Computed values

## pristine Cu(110), reaction C4H9S* → C4H8 + SH* at a full inhibitor layer of butanethiol (bound by BuSH → C4H9S* + ½ H2; 5.6 per nm²), slab cell with a surface area of 1.08 nm²
transition-state theory on optB88-vdW//r2SCAN+rVV10 results
remark: r2SCAN+rVV10 missed its lab check on layers' densities and losses; a surface atom is also pulled from its site; other bonds change too; with estimated vibrations
log10 of the net rate per site in s⁻¹, ignoring competing reactions (150 °C): -5.3
log10 of the net rate per site in s⁻¹, ignoring competing reactions (250 °C): -1.7
log10 of the net rate per site in s⁻¹, ignoring competing reactions (350 °C): 0.7
log10 of the net rate per site in s⁻¹, ignoring competing reactions (450 °C): 2.5

## amorphous HfO2 surface bearing 6.7 OH groups per nm², reaction Si3H8 → SiH(SiH3)2* + H*, 1.19 nm² slab cell, gas phase at 10 Pa
transition-state theory on rev-vdW-DF2//r2SCAN+rVV10 results
remark: this method missed its lab check on sticking probabilities; one patch of a glass that a learned potential made; the product can fall back, so it assumes a further step that takes 1 s; with estimated vibrations
log10 of the net rate per site in s⁻¹, ignoring competing reactions (150 °C): -19.2
log10 of the net rate per site in s⁻¹, ignoring competing reactions (250 °C): -18.4
log10 of the net rate per site in s⁻¹, ignoring competing reactions (350 °C): -17.8
log10 of the net rate per site in s⁻¹, ignoring competing reactions (450 °C): -17.4

## amorphous SiO2 surface bearing 4.1 OH groups per nm², reaction O-H* + Ru(tmm)(CO)3 → O-Ru(CO)3(tmm·H)* (Ru(tmm)(CO)3 = tricarbonyl(trimethylenemethane)ruthenium) at a full inhibitor layer of (dimethylamino)dimethyl(3,3,3-trifluoropropyl)silane (bound by SiMe2(C2H4CF3)(NMe2) + H* → SiC5H10F3* + C2H7N; 2.1 per nm²), less one molecule per cell,, 1.45 nm² slab cell, gas phase at 10 Pa
transition-state theory on r2SCAN+rVV10 results
remark: not checked against measurements; one patch of a glass that a learned potential made; the product can fall back, so it assumes a further step that takes 1 s; the slab has a lower form; with estimated vibrations
log10 of the net rate per site in s⁻¹, ignoring competing reactions (150 °C): -9.2
log10 of the net rate per site in s⁻¹, ignoring competing reactions (250 °C): -8.9
log10 of the net rate per site in s⁻¹, ignoring competing reactions (350 °C): -9.7

## Ru(0001)-(2×2)-O (0.25 ML, hcp sites), reaction Ru(EtCp)2 → C14H17Ru* + H* (by C-H scission, on the surface's metal atoms; Ru(EtCp)2 = bis(ethylcyclopentadienyl)ruthenium) at a full inhibitor layer of aniline (bound by aniline → C6H6N* + ½ H2; 4.0 per nm²), less one molecule per cell,, 1.76 nm² slab cell, gas phase at 10 Pa
transition-state theory on rev-vdW-DF2//r2SCAN+rVV10 results
remark: not checked against measurements; assumes that the H is carried off; with estimated vibrations
log10 of the net rate per site in s⁻¹, ignoring competing reactions (150 °C): -5.1
log10 of the net rate per site in s⁻¹, ignoring competing reactions (250 °C): -4.2
log10 of the net rate per site in s⁻¹, ignoring competing reactions (350 °C): -3.6

## clean (100) surface of TiN, reaction [C6H6O3P]* + Ru(tmm)(CO)3 → [C6H6O3P]Ru(tmm)(CO)2* + CO (Ru(tmm)(CO)3 = tricarbonyl(trimethylenemethane)ruthenium) at a full inhibitor layer of phenylphosphonic acid (bound by PhPO3H2 → PC6H6O3* + ½ H2; 4.5 per nm²), less one molecule per cell,, 1.78 nm² slab cell, gas phase at 10 Pa
transition-state theory on optB88-vdW//r2SCAN+rVV10 results
remark: not checked against measurements; a higher saddle may lie on the way; with estimated vibrations
log10 of the net rate per site in s⁻¹, ignoring competing reactions (150 °C): -28.2
log10 of the net rate per site in s⁻¹, ignoring competing reactions (250 °C): -23.3
log10 of the net rate per site in s⁻¹, ignoring competing reactions (350 °C): -19.9

## bare W(110), reaction [C8H17S]* + HfCl4 → Cl* + [C8H17S]HfCl3 at a full inhibitor layer of 1-octanethiol (bound by OctSH → C8H17S* + ½ H2; 6.1 per nm²), 1.48 nm² cell, gas at 10 Pa
transition-state theory on optB88-vdW//r2SCAN+rVV10 results
remark: not checked against measurements; from a constrained structure, not a true saddle; the final products' energy is unknown; the top may be a constrained point on the way into the layer; with estimated vibrations
log10 of the net rate per site in s⁻¹, ignoring competing reactions (150 °C): -63.8
log10 of the net rate per site in s⁻¹, ignoring competing reactions (250 °C): -51.8
log10 of the net rate per site in s⁻¹, ignoring competing reactions (350 °C): -43.7

## bare TaN(100) (cubic, distorted), reaction Ru(EtCp)(NC4H4) → Ru(EtCp)* + NC4H4* (Ru(EtCp)(NC4H4) = (ethylcyclopentadienyl)(pyrrolyl)ruthenium), 1.54 nm² slab cell, gas phase at 10 Pa
transition-state theory on optB88-vdW//r2SCAN+rVV10 results
remark: r2SCAN+rVV10 missed its lab check on sticking probabilities; a higher saddle may lie on the way; a structure isn't fully relaxed; its electronic state is in doubt; the adsorbed molecule has a nearly broken bond; the ideal slab's distortion is peculiar to this cell; the product can fall back, so it assumes a further step that takes 1 s
log10 of the net rate per site in s⁻¹, ignoring competing reactions (150 °C): 3.9
log10 of the net rate per site in s⁻¹, ignoring competing reactions (250 °C): 3.3
log10 of the net rate per site in s⁻¹, ignoring competing reactions (350 °C): 2.8
log10 of the net rate per site in s⁻¹, ignoring competing reactions (450 °C): 2.4

## pristine Ir(111), reaction Ru(EtCp)2 → Ru(EtCp)* + EtCp* (Ru(EtCp)2 = bis(ethylcyclopentadienyl)ruthenium) at a full inhibitor layer of aniline (bound by aniline → aniline*; 1.3 per nm²), 1.59 nm² slab cell, gas phase at 10 Pa
transition-state theory on r2SCAN+rVV10 results
remark: not checked against measurements; from a constrained structure, not a true saddle; the product can fall back, so it assumes a further step that takes 1 s; the top may be a constrained point on the way into the layer; with estimated vibrations
log10 of the net rate per site in s⁻¹, ignoring competing reactions (150 °C): 4.1
log10 of the net rate per site in s⁻¹, ignoring competing reactions (250 °C): 4.0
log10 of the net rate per site in s⁻¹, ignoring competing reactions (350 °C): 2.3

## amorphous Al2O3 surface bearing 7.2 OH groups per nm², reaction [C2H3O2]* + Mo(PhEt)2 → [C2H3O2]Mo(PhEt)* + PhEt (Mo(PhEt)2 = bis(ethylbenzene)molybdenum) at a full inhibitor layer of acetic acid (bound by AcOH + OH* → C2H3O2* + H2O; 5.4 per nm²), 1.11 nm² slab cell, gas phase at 10 Pa
transition-state theory on optB88-vdW//r2SCAN+rVV10 results
remark: not checked against measurements; an unconfirmed saddle; one patch of a glass that a learned potential made; the reference layer relaxed to a lower form; the slab has a lower form; with estimated vibrations
log10 of the net rate per site in s⁻¹, ignoring competing reactions (150 °C): -6.7
log10 of the net rate per site in s⁻¹, ignoring competing reactions (250 °C): -5.8

## 2×1 reconstruction of Si(100) with one OH and one H coadsorbed on each dimer and OH at the same end of every dimer in a row, reaction Si-H* + MoCl5 → Si-MoCl4* + HCl, 1.18 nm² slab cell, gas phase at 10 Pa
transition-state theory on rev-vdW-DF2//r2SCAN+rVV10 results
remark: this method missed its lab check on sticking probabilities; a lower path may exist; a lower, reacted state exists; includes a surface proton's move; with estimated vibrations
log10 of the net rate per site in s⁻¹, ignoring competing reactions (150 °C): -2.7
log10 of the net rate per site in s⁻¹, ignoring competing reactions (250 °C): 0.1
log10 of the net rate per site in s⁻¹, ignoring competing reactions (350 °C): 0.1
log10 of the net rate per site in s⁻¹, ignoring competing reactions (450 °C): 0.1

## hydroxylated ZrO2(-111) in the monoclinic phase, with 4.5 bridging OH/nm², reaction C2H5O* + H2O → EtOH + OH* at a full inhibitor layer of ethanol (bound by EtOH + OH* → C2H5O* + H2O; 4.5 per nm²), 1.33 nm² slab cell, gas phase at 10 Pa
transition-state theory on r2SCAN+rVV10 results
remark: this method missed its lab check on layers' densities and losses; a lower path may exist; other bonds change too
log10 of the net rate per site in s⁻¹, ignoring competing reactions (150 °C): 0.2
log10 of the net rate per site in s⁻¹, ignoring competing reactions (250 °C): 2.9
log10 of the net rate per site in s⁻¹, ignoring competing reactions (350 °C): 3.2
log10 of the net rate per site in s⁻¹, ignoring competing reactions (450 °C): 3.1